Pca2₁ Hf0.5Zr0.5O2 with 6.25% Ge on the cation sites, -3% biaxially strained (001) film, disorder represented by a single Hf15Zr15Ge2O64 SQS, concerted polarization flip, polar and spacer layers exchanging roles by r2SCAN+rVV10 (remark: not checked against measurements) => polarisation switching barrier 63.2 meV per formula unit, energy difference between the reversed and initial states at fixed dopant positions 2.0 meV per formula unit, Ps = ΔP/2 along the c axis 57.0 μC/cm²
two-atom system of uncharged K and Br in free space, lowest electronic state found, relative to the separated-atom limit by scalar-relativistic LDA (remark: not checked against measurements) => potential energy of interaction with the atoms 1.1 Å apart 82.94 eV, potential energy of interaction with the atoms 1.2 Å apart 55.44 eV, potential energy of interaction with the atoms 1.3 Å apart 38.05 eV, potential energy of interaction with the atoms 1.4 Å apart 26.83 eV, potential energy of interaction with the atoms 1.5 Å apart 18.60 eV, potential energy of interaction with the atoms 1.6 Å apart 12.27 eV
reaction ZrCl3(O2CH)(g) + e⁻ → ZrCl3(g) + O2CH⁻(g) by ωB97M-V//ωB97X-D3(BJ) (remark: not checked against measurements) => minimum energy thermochemically required for the reaction at 0 K 1.79 eV
unpassivated germanium (100) in the p(2×2) tilted-dimer structure, N atom (in N2, which has no bond to the surface; bonded to N; one of 2 alike) of reacted N2O (split into N2 (with no bond to the surface) and O (on Ge)), at a coverage of 0.78/nm² by r2SCAN on r2SCAN+rVV10 geometries (remark: other products may be lower; less sure, as electrons probably drifted into a level that the hole pulls down; a charge-transfer final state, so the main line may lie higher) => Bader atomic charge q(N) in the core-hole final state, hole charge counted -0.61 e, Bader electron gain ΔN of the adsorbate in response to core ionization (overestimates the transferred charge) 0.72
reaction Ru(dmpd)* → Ru(CH3C(CH2)CHC(CH2)CH2)* + H* on Ru(10-15), dmpd: 2,4-dimethylpentadienyl by RPBE//rev-vdW-DF2 (remark: this method puts whole depositions too far uphill) => ΔE of reaction with adsorbates at infinite separation -0.12 eV
InGaZnO4 in a low-density amorphous state at 5.53 g/cm³, O atom (bonded to 2 Ga and 1 Zn; 3.51 Å from the defect) at an O vacancy (charge 0; the missing O was bonded to 2 Ga and 2 Zn; nearest metals Ga at 1.2 Å, Zn at 1.8 Å, Zn at 1.9 Å, Ga at 2.6 Å and Ga at 2.9 Å) by HSE06 on r2SCAN geometries (remark: such values missed their lab check; a learned potential made the glass) => oxygen-17 quadrupolar coupling C_Q 5.08 MHz
amorphous Si3N4 with 4.3 NH2 and 4.3 NH per nm², reaction C2H3O2* + H* → AcOH at a full inhibitor layer of acetic acid (bound by AcOH + NH2* → C2H3O2* + NH3; 4.3 per nm²), 1.16 nm² cell by ωB97M-V//r2SCAN+rVV10 (remark: r2SCAN+rVV10 missed its lab check on layers' densities and losses; a higher saddle may lie on the way; its edge-sharing tetrahedra may be unusually reactive; one patch of a glass that a learned potential made; the saddle may be that of another motion; the slab has a lower form) => activation energy 2.20 eV
hydroxylated (10-10) face of wurtzite-phase ZnO with singly coordinated OH at 3.0 nm⁻², bridging OH at 3.0 nm⁻² and molecular H2O at 3.0 nm⁻², band of the rock of OH2 bonded to Zn (mixed with the wag of OH2 bonded to Zn; bend of OH bonded to three Zn; 4 modes per cell), supercell cross-section 1.3 nm² by rev-vdW-DF2 (remark: not checked against measurements) => infrared band strength per cell for out-of-plane polarisation 24 km/mol